First-principles data

Calculations on the Ruddlesden-Popper phase Sr$_3$Zr$_2$O$_7$ ((001) film at 0% biaxial strain, space group Cmc21, the ideal Ruddlesden-Popper cell's axes a ≤ b) with PBEsol on r2SCAN+rVV10 geometries (remark: this method missed its lab check) yield an optical permittivity along a of 4.38, an optical permittivity along b of 4.38 and an optical permittivity along c of 4.34.
Calculations on TiO$_2$ in the rutile structure ((110) film strained 50% of the way to the lattice of WO2, space group Imma, the ideal rutile cell's axes a ≤ b) with PBEsol on r2SCAN+rVV10 geometries (remark: this method missed its lab check) yield an optical permittivity along a of 6.76, an optical permittivity along b of 6.76 and an optical permittivity along c of 8.50.
With PBEsol, we obtain for MgO in the rock-salt structure with Be occupying 2 of the 16 Mg sites in the cell (one quasi-random cell, (111) film at 0% biaxial strain, space group Cm, pseudocubic axes a ≤ b ≤ c) (remark: the same calculation in PBEsol on the r2SCAN+rVV10 structure missed its lab check) an optical permittivity along a of 3.20, an optical permittivity along b of 3.20 and an optical permittivity along c of 3.22.
Calculations on an anatase cell of 8 TiO$_2$ units with 4 Al and 4 Sb occupying Ti positions (lowest-energy arrangement identified, zero stress, space group P2/c, ideal anatase cell setting with a ≤ b) with PBEsol on r2SCAN+rVV10 geometries (remark: this method missed its lab check) yield an optical permittivity along a of 3.62, an optical permittivity along b of 3.62 and an optical permittivity along c of 3.76.
Calculations on TiO$_2$:Sc (rutile, 2 Sc_Ti + 1 V_O in 8 f.u.) ((110) film held at 0% biaxial epitaxial strain, most favorable configuration found, Imm2 (No. 44), ideal rutile coordinate system with a ≤ b) with LDA (remark: the same calculation in PBEsol on the r2SCAN+rVV10 structure missed its lab check; for one orientation of the dopants) yield an optical permittivity along a of 5.84, an optical permittivity along b of 5.84 and an optical permittivity along c of 6.52.
Calculations on rutile-phase TiO$_2$ containing 2 Al in place of Ti and 2 Cl in place of O per 8 formula units (energetically most favorable arrangement found, stress-free monoclinic cell (Cm), referred to ideal rutile axes with a ≤ b) with LDA (remark: the same calculation in PBEsol on the r2SCAN+rVV10 structure missed its lab check) yield an optical permittivity along a of 5.42, an optical permittivity along b of 5.42 and an optical permittivity along c of 6.61.
Calculations on SrTiO$_3$ perovskite ((110) film clamped to the lattice of SrNbO3, space group Cc, pseudocubic axes a ≤ b) with PBEsol on r2SCAN+rVV10 geometries (remark: this method missed its lab check) yield an optical permittivity along a of 5.86, an optical permittivity along b of 5.86 and an optical permittivity along c of 5.51.
With LDA, we obtain for the Ruddlesden-Popper phase Sr$_3$Sn$_2$O$_7$ (SG Cmc21, stress = 0, ideal RP axes a ≤ b) (remark: the same calculation in PBEsol on the r2SCAN+rVV10 structure missed its lab check) an optical permittivity along a of 4.12, an optical permittivity along b of 4.12 and an optical permittivity along c of 4.10.
Calculations on TiO$_2$:Sc (rutile, 2 Sc_Ti + 1 V_O in 16 f.u.) (energetically most favorable arrangement found, stress-free (P1), referred to the ideal rutile cell with a ≤ b) with PBEsol on r2SCAN+rVV10 geometries (remark: this method missed its lab check; the rutile cell can't hold a distortion that may lower it) yield an optical permittivity along a of 6.45, an optical permittivity along b of 6.44 and an optical permittivity along c of 7.53.
Calculations on TiO$_2$:Be (rutile, 1 Be_Ti + 1 V_O in 16 f.u.) (energetically most favorable arrangement found, stress-free (P1), referred to the ideal rutile cell with a ≤ b) with LDA (remark: the same calculation in PBEsol on the r2SCAN+rVV10 structure missed its lab check; the rutile cell is partly reconstructed; the rutile cell can't hold a distortion that may lower it) yield an optical permittivity along a of 6.52, an optical permittivity along b of 6.58 and an optical permittivity along c of 7.74.
Calculations on germanium-alloyed rutile TiO$_2$ containing 1 Ge in place of Ti per 8 formula units ((110)-oriented film, pseudomorphic on SnO$_2$, P1 symmetry, axes of the ideal rutile cell with a ≤ b) with LDA (remark: the same calculation in PBEsol on the r2SCAN+rVV10 structure missed its lab check; for one orientation of the dopants) yield an optical permittivity along a of 6.52, an optical permittivity along b of 6.54 and an optical permittivity along c of 7.12.
With r2SCAN+rVV10, we obtain for tin-alloyed rutile TiO$_2$ containing 1 Sn in place of Ti per 8 formula units ((001) film at -2% biaxial strain, space group Immm, the ideal rutile cell's axes a ≤ b) (remark: not checked against measurements; functionals give different space groups; from finite fields, so perhaps 2-3% low) an optical permittivity along a of 6.03, an optical permittivity along b of 6.03 and an optical permittivity along c of 6.96.
With PBEsol, we obtain for perovskite CaTiO3 ((001) film clamped to the lattice of SrVO3, space group P21/m, pseudocubic axes a ≤ b) (remark: the same calculation in PBEsol on the r2SCAN+rVV10 structure missed its lab check; its symmetry isn't settled) an optical permittivity along a of 6.29, an optical permittivity along b of 6.28 and an optical permittivity along c of 6.29.
Calculations on BaZrO$_3$ perovskite ((001)-oriented film under 0% biaxial strain, space group C2/m, pseudocubic setting with a ≤ b) with LDA (remark: the same calculation in PBEsol on the r2SCAN+rVV10 structure missed its lab check; its symmetry isn't settled) yield an optical permittivity along a of 4.92, an optical permittivity along b of 4.91 and an optical permittivity along c of 4.96.
Calculations on BaSnO$_3$ perovskite ((111) layer biaxially strained by +2%, R-3m space group, pseudocubic axes a, b, c sorted from shortest to longest) with PBEsol on r2SCAN+rVV10 geometries (remark: this method missed its lab check; functionals give different space groups) yield an optical permittivity along a of 5.21, an optical permittivity along b of 5.21 and an optical permittivity along c of 5.32.
Calculations on Sn-substituted perovskite CaTiO$_3$ (2 Sn on Ti sites per 8 formula units) (P21, one SQS, σ$_{ij}$ = 0, pseudocubic frame with a ≤ b ≤ c) with LDA (remark: the same calculation in PBEsol on the r2SCAN+rVV10 structure missed its lab check) yield an optical permittivity along a of 5.71, an optical permittivity along b of 5.64 and an optical permittivity along c of 5.58.